Ca3Au3Ga [C2/m] by r2SCAN → distance between the nearest gold and gallium atoms 2.55 angstrom, minimum Au–Au interatomic distance 2.82 angstrom, distance between the nearest calcium and gold atoms 3.08 angstrom
K2PbNb2O7 [I4/mmm] by r2SCAN → distance between the nearest niobium and oxygen atoms 1.84 angstrom, distance between the nearest potassium and oxygen atoms 2.73 angstrom, distance between the nearest lead and oxygen atoms 2.81 angstrom
Ni7Pd5 [C2/m] by r2SCAN → minimum Ni–Ni interatomic distance 2.50 angstrom, distance between the nearest nickel and palladium atoms 2.54 angstrom
CaLa7Mn8O24 [Pm] by r²SCAN+U → distance between the nearest manganese and oxygen atoms 1.96 angstrom, distance between the nearest calcium and oxygen atoms 2.41 angstrom, distance between the nearest lanthanum and oxygen atoms 2.41 angstrom
Sc6NiBi2 [P-62m] by r2SCAN → distance between the nearest scandium and nickel atoms 2.66 angstrom, distance between the nearest scandium and bismuth atoms 3.08 angstrom
Cs3Ag2MnBr9 [P-3m1] by r²SCAN+U+rVV10 → distance between the nearest manganese and bromine atoms 2.63 angstrom, distance between the nearest silver and bromine atoms 2.68 angstrom, distance between the nearest cesium and bromine atoms 3.79 angstrom
Sr4MgRu3O12 [Im-3m] by r2SCAN → distance between the nearest ruthenium and oxygen atoms 1.91 angstrom, distance between the nearest magnesium and oxygen atoms 2.03 angstrom, distance between the nearest strontium and oxygen atoms 2.78 angstrom
Tb3Tl5 [Cmcm] by r2SCAN → distance between the nearest terbium and thallium atoms 3.09 angstrom, minimum Tl–Tl interatomic distance 3.12 angstrom
C12H12AgN3O5 [P-1] by r²SCAN+rVV10 → distance between the nearest carbon and hydrogen atoms 1.08 angstrom, distance between the nearest oxygen and nitrogen atoms 1.24 angstrom, distance between the nearest carbon and nitrogen atoms 1.28 angstrom, distance between the nearest carbon and oxygen atoms 1.35 angstrom, minimum C–C interatomic distance 1.38 angstrom, distance between the nearest silver and nitrogen atoms 2.26 angstrom
Rb3CeU2Se6 [C2/m] by r²SCAN+rVV10 → distance between the nearest uranium and selenium atoms 2.97 angstrom, distance between the nearest cerium and selenium atoms 3.00 angstrom, distance between the nearest rubidium and selenium atoms 3.43 angstrom
Ti4Ta2Si3C3 [C2/c] by r2SCAN → distance between the nearest titanium and carbon atoms 2.12 angstrom, distance between the nearest tantalum and carbon atoms 2.15 angstrom, distance between the nearest titanium and silicon atoms 2.65 angstrom
Ba4Au3S [Pm] by r2SCAN → minimum Au–Au interatomic distance 3.02 angstrom, distance between the nearest barium and sulfur atoms 3.13 angstrom, distance between the nearest barium and gold atoms 3.27 angstrom
Pu7SbBr12 [R-3] by r²SCAN+U → distance between the nearest plutonium and bromine atoms 3.02 angstrom, distance between the nearest plutonium and antimony atoms 3.14 angstrom
Li5TcN4 [Pmmn] by r2SCAN → distance between the nearest technetium and nitrogen atoms 1.80 angstrom, distance between the nearest lithium and nitrogen atoms 2.04 angstrom
Sc4CuGaO [Cmcm] by r2SCAN → distance between the nearest scandium and oxygen atoms 2.15 angstrom, distance between the nearest scandium and copper atoms 2.52 angstrom, distance between the nearest scandium and gallium atoms 2.67 angstrom
K4Np3VS8 [R-3m] by r²SCAN+rVV10 → distance between the nearest vanadium and sulfur atoms 2.66 angstrom, distance between the nearest neptunium and sulfur atoms 2.77 angstrom, distance between the nearest potassium and sulfur atoms 3.13 angstrom
SrCaMnNbO6 [I-4m2] by r²SCAN+U → distance between the nearest manganese and oxygen atoms 1.90 angstrom, distance between the nearest niobium and oxygen atoms 1.96 angstrom, distance between the nearest calcium and oxygen atoms 2.74 angstrom, distance between the nearest strontium and oxygen atoms 2.74 angstrom
FeRu2Ir3 [P21/m] by r2SCAN → distance between the nearest ruthenium and iridium atoms 2.64 angstrom, distance between the nearest iron and iridium atoms 2.65 angstrom, minimum Ir–Ir interatomic distance 2.68 angstrom
LiLaBi [P63/mmc] by r²SCAN+rVV10 → distance between the nearest lithium and bismuth atoms 2.78 angstrom, distance between the nearest lithium and lanthanum atoms 3.43 angstrom
Sr2As [Fm-3m] by r²SCAN+rVV10 → distance between the nearest strontium and arsenic atoms 3.20 angstrom
NiNb2Te2O10 [P-1] by r²SCAN+U → distance between the nearest niobium and oxygen atoms 1.80 angstrom, distance between the nearest tellurium and oxygen atoms 1.90 angstrom, distance between the nearest nickel and oxygen atoms 2.05 angstrom
Pd9Au2Bi4 [P-3m1] by r2SCAN → distance between the nearest palladium and bismuth atoms 2.67 angstrom, minimum Pd–Pd interatomic distance 2.82 angstrom, distance between the nearest palladium and gold atoms 2.83 angstrom
CuHf4S8 [F-43m] by r2SCAN → distance between the nearest copper and sulfur atoms 2.29 angstrom, distance between the nearest hafnium and sulfur atoms 2.53 angstrom
HgAs2 [I4122] by r²SCAN+rVV10 → minimum As–As interatomic distance 2.44 angstrom, distance between the nearest mercury and arsenic atoms 2.73 angstrom
BaZn5 [Cmcm] by r2SCAN → minimum Zn–Zn interatomic distance 2.56 angstrom, distance between the nearest barium and zinc atoms 3.38 angstrom
KNaCdTe2 [I-4m2] by r²SCAN+rVV10 → distance between the nearest cadmium and tellurium atoms 2.94 angstrom, distance between the nearest sodium and tellurium atoms 2.94 angstrom, distance between the nearest potassium and tellurium atoms 3.86 angstrom
PdF4 (palladium(IV) fluoride) [Fdd2] by r2SCAN → distance between the nearest palladium and fluorine atoms 1.84 angstrom
Ba2Cu4Zn5 [C2/m] by r2SCAN → minimum Cu–Cu interatomic distance 2.33 angstrom, distance between the nearest copper and zinc atoms 2.46 angstrom, distance between the nearest barium and copper atoms 3.20 angstrom
Eu2Co(BO3)2 [C2/m] by r²SCAN+U → distance between the nearest boron and oxygen atoms 1.37 angstrom, distance between the nearest cobalt and oxygen atoms 2.11 angstrom, distance between the nearest europium and oxygen atoms 2.55 angstrom
LaRhAu [Pmma] by r2SCAN → minimum Rh–Rh interatomic distance 2.47 angstrom, distance between the nearest rhodium and gold atoms 2.65 angstrom, distance between the nearest lanthanum and rhodium atoms 3.10 angstrom
Ti2Zn3 [P4/m] by r2SCAN → distance between the nearest titanium and zinc atoms 2.75 angstrom
Cs2Rb2OI2 [I4/mmm] by r²SCAN+rVV10 → distance between the nearest cesium and oxygen atoms 2.76 angstrom, distance between the nearest rubidium and oxygen atoms 2.80 angstrom, distance between the nearest rubidium and iodine atoms 3.78 angstrom